DFT results

Rh2TiSn (Fm-3m); DFT-r2SCAN; density 9.85 g/cm³; energy above competing phases 16 meV/atom; cohesive energy 5.41 eV/atom; states at Fermi level 0.99 per eV per atom
rhombohedral EuBe(BF4)F3 (#160); r2SCAN+U, with Eu²⁺ and U = 5 eV; position of the lowest empty 4f level by r2SCAN+U 14.1 eV; position of the highest filled 4f level by r2SCAN+U 3.2 eV
orthorhombic In4SbAs3 (#31); r2SCAN+rVV10; density 5.64 g/cm³; energy above competing phases 17 meV/atom; cohesive energy 3.12 eV/atom
orthorhombic Pb2ZnF6 (#44); DFT-HSE06; calculated band gap 5.96 eV
tetragonal Cr2NiBe2 (#139); DFT-r2SCAN; bulk modulus 122 GPa
monoclinic AgPbI3 (#12); DFT-r2SCAN; energy of formation -0.56 eV per atom
orthorhombic CrAsO3 (#62); r2SCAN+U; density 5.50 g/cm³; energy above competing phases 139 meV/atom
orthorhombic NiMnCl4 (#18); a study of an altermagnet's splitting in HSE06 (with r2SCAN+U's k-mesh correction); mean altermagnetic splitting in HSE06 0.071 eV
tetragonal Th2ScH6 (#139); r2SCAN+rVV10; net moment 0.00 μB per atom
orthorhombic MnFe2Sn2O7(OH)3 (#31); a study of an altermagnet's splitting in HSE06 (with r2SCAN's k-mesh correction) (remark: from a coarse k-mesh); mean altermagnetic splitting in HSE06 0.116 eV
CsNiInF6 (Imma); r2SCAN+U; largest atomic moment 1.74 μB; magnetisation 0.00 T; lead of parallel spins over the best other order -14 meV per magnetic atom
LiMnTiO4 (C2/c); r2SCAN+U; largest atomic moment 3.31 μB; magnetisation 0.00 T; lead of parallel spins over the best other order -15 meV per magnetic atom
orthorhombic Cu13Ti5Se16 (#42); r2SCAN+rVV10 (remark: the magnetic order is undecided); net moment 0.03 μB per atom
cubic MgTiRh2 (#225); DFT-r2SCAN; volume 14.5 Å³ per atom
CoMnSe2 (P-4m2); DFT-HSE06; calculated band gap 1.86 eV
rhombohedral TlLaTe2 (#166); DFT-HSE06; calculated band gap 1.33 eV
tetragonal MgMn3O4 (#115); DFT-PBE; largest atomic moment 3.67 μB; magnetisation 0.00 T; lead of parallel spins over the best other order -361 meV per magnetic atom
KCN (Cmc21); DFT-r2SCAN; net moment 0.00 μB per atom
Na5AuBi2 (I4/mcm); DFT-HSE06; calculated band gap 0.00 eV
orthorhombic ErPtZn (#62); DFT-r2SCAN; energy of formation -1.08 eV per atom
Sr2LuSbO6 (R-3); DFT-HSE06; calculated band gap 5.59 eV
triclinic SbSe7I (#2); DFT-HSE06; calculated band gap 1.37 eV
SrYMnH6 (P4/nmm); DFT-PBE; volume 10.3 Å³ per atom
trigonal As2S3 (#157); vdW-DF-cx; density 3.20 g/cm³; energy above competing phases 42 meV/atom [experimental value: As2S3 (orpiment, P21/c): density 3.43 g/cm³ (298 K)]